| compound | functional | ΔE vs. FCC [meV per atom] |
|---|---|---|
| 2H-metallic silver | EAM (force field) | 0.33 |